ThGe2 (thorium digermanide) (space group Cmmm)
functional: PBEsol
magnetic moment: 0.00 μB per atom

Fe7RhSe16 (space group R-3)
functional: r2SCAN
magnetic moment: 0.00 μB per atom

ThAl2 (space group P6/mmm)
functional: LDA
magnetic moment: 0.00 μB per atom

Ca3AuSn3 (space group Imm2)
functional: r2SCAN
magnetic moment: 0.00 μB per atom

Zn3MoN4 (space group Pmn21)
functional: HSE06
magnetic moment: 0.00 μB per atom

HfPt3 (space group Pmmn)
functional: r2SCAN
magnetic moment: 0.00 μB per atom

Ge2LaPd2 (space group I4/mmm)
functional: r2SCAN
magnetic moment: 0.00 μB per atom

BaK2O7Ta2 (space group I4/mmm)
functional: r²SCAN+rVV10
magnetic moment: 0.00 μB per atom

cubic double perovskite barium zinc tungstate
functional: r²SCAN+U
magnetic moment: 0.00 μB per atom

As2K2Pt (space group Cmcm)
functional: r2SCAN
magnetic moment: 0.00 μB per atom

AgAsIn2S2 (space group Cc)
functional: r²SCAN+rVV10
magnetic moment: 0.00 μB per atom

Ce2Sn5 (space group Cmmm)
functional: r²SCAN+rVV10
remark: the magnetic order is undecided
magnetic moment: 0.00 μB per atom

CrTaO4 (chromium tantalate) (space group I4_1md)
functional: r2SCAN
remark: the magnetic order is undecided
magnetic moment: 0.50 μB per atom

sulvanite-type Cu3TaSe4 (space group P-43m)
functional: r²SCANh
magnetic moment: 0.00 μB per atom

Au3In20Se32V (space group Cm)
functional: r²SCAN+rVV10
remark: the magnetic order is undecided
magnetic moment: 0.05 μB per atom

Y8As4S3 (space group C2/m)
functional: r2SCAN
magnetic moment: 0.00 μB per atom

Ba4O10Zr3 (space group I4/mmm)
functional: r²SCAN+rVV10
magnetic moment: 0.00 μB per atom

BiSSbTe2 (space group R3m)
functional: r²SCAN+D4
magnetic moment: 0.00 μB per atom

Cu7La8MnO24 (space group Pm-3m)
functional: r²SCAN+U
magnetic moment: 0.05 μB per atom

MgSeO4 (magnesium selenate) (space group Cmcm)
functional: optB86b-vdW
magnetic moment: 0.00 μB per atom

Al16NbO40Ti7 (space group Fmm2)
functional: r2SCAN
remark: the magnetic order is undecided
magnetic moment: 0.02 μB per atom

Y2VO5 (space group C2/c)
functional: HSE06
remark: the magnetic order is undecided
magnetic moment: 0.12 μB per atom

Cu2Ge2Th (space group I4/mmm)
functional: r2SCAN
magnetic moment: 0.00 μB per atom

La3MgO (space group Pm-3m)
functional: r²SCAN+rVV10
magnetic moment: 0.00 μB per atom

CuPdTe4 (space group P2/m)
functional: r²SCAN+rVV10
magnetic moment: 0.00 μB per atom

Ni14SiZn (space group I4/mmm)
functional: r2SCAN
magnetic moment: 0.50 μB per atom

InK2NaP2 (space group Ibam)
functional: r2SCAN
magnetic moment: 0.00 μB per atom

Be35WSe36 (space group P3m1)
functional: r2SCAN
magnetic moment: 0.06 μB per atom

Mg3MnO4 (space group Cmmm)
functional: r²SCAN+U
magnetic moment: 0.00 μB per atom

Fe4Ge7Hf4 (space group I4/mmm)
functional: r2SCAN
magnetic moment: 0.00 μB per atom

trirutile CrO6Ta2 (space group P4_2/mnm)
functional: r2SCAN
magnetic moment: 0.00 μB per atom

O12Ru3Sr4Zr (space group C2/m)
functional: r2SCAN
remark: the magnetic order is undecided
magnetic moment: 0.00 μB per atom